Calculated properties

1. α-cristobalite SiO2(101) with 4.9 single silanols per nm², reaction O-H* + ZrCp(NMe2)3 → O-Zr(NMe2)3* + CpH (first ligand exchange), 1.63 nm² cell: HSE06-D3(BJ)//r2SCAN+rVV10 (remark: not checked against measurements; includes a rearrangement after desorption; other bonds change too) desorption energy of the gaseous byproduct -0.51 eV
2. β-Si3N4(0001) with 6.0 NH2 and 6.0 NH per nm², etch step (*N)SiF3 + SF4(g) → *N(SF3) + SiF4(g) (SF4 breaking the last Si-N back bond; once the site has reacted with 2 HF; the site also has a dative bond), 1.50 nm² cell: RPBE//r2SCAN+rVV10 (remark: not checked against measurements; a better way to the gas may need less; other bonds change too; the reference surface relaxed to a lower form) desorption energy E_des of the volatile product -0.28 eV